Calculated properties

Formula & Space group & System & Theory & Remark & Result \\
\hline
CoMgZr & Cmcm, No. 63 & - & BEEF-vdW & - & electronic density of states near the Fermi level (within about 0.2 eV) 0.680 states/eV per atom \\
SnTi$_{2}$ & Pnma, No. 62 & (001) facet, 4.3 Å film & r²SCAN & - & electronic density of states near the Fermi level (within about 0.2 eV) 1.095 states/eV per atom \\
CuHfTi & P4/nmm, No. 129 & - & v2-sregTM & - & electronic density of states near the Fermi level (within about 0.2 eV) 0.556 states/eV per atom \\
HfN$_{4}$Sc$_{5}$ & - & (100) thin film, about 13 Å thick (on the ordered crystal's own axes) & LDA & - & electronic density of states near the Fermi level (within about 0.2 eV) 0.478 states/eV per atom \\
Au$_{7}$Ga$_{2}$Zn$_{2}$ & Imm2, No. 44 & (010) facet, 6.2 Å film & r²SCAN & - & electronic density of states near the Fermi level (within about 0.2 eV) 0.277 states/eV per atom \\
Cr$_{2}$HfN$_{4}$V & R3m, No. 160 & - & SOGGA & - & electronic density of states near the Fermi level (within about 0.2 eV) 0.572 states/eV per atom; spin polarisation in the vicinity of the Fermi level 32.32 %; largest atomic spin magnetic moment 2.558 μB \\
LaCuAuGe2 & I-4m2 & (100) surface, 10.7 Å film & LDA & - & electronic density of states near the Fermi level (within about 0.2 eV) 0.417 states/eV per atom \\
Al$_{3}$PtTaTi & Amm2, No. 38 & (010) facet, 11.6 Å film & HSE & - & electronic density of states near the Fermi level (within about 0.2 eV) 0.388 states/eV per atom \\
Cu$_{13}$Ni$_{2}$ & P$\bar{1}$, No. 2 & (001) facet, 13.9 Å film & vdW-DF2 & - & electronic density of states near the Fermi level (within about 0.2 eV) 0.404 states/eV per atom \\
AgCu$_{2}$Ru & - & (11$\bar{2}$0) thin film, about 8 Å thick, with Pt for the outermost Ag & MS1 & - & electronic density of states near the Fermi level (within about 0.2 eV) 0.710 states/eV per atom \\
MgSn5 & P-62m & (10-10) surface, 14.8 Å film & rev-vdW-DF2 & doubtful & electronic density of states near the Fermi level (within about 0.2 eV) 0.455 states/eV per atom \\
Cr$_{2}$Mn$_{3}$V$_{4}$ & P$\bar{3}$m1, No. 164 & (11$\bar{2}$0) facet, 8.0 Å film & HSE & - & electronic density of states near the Fermi level (within about 0.2 eV) 0.549 states/eV per atom \\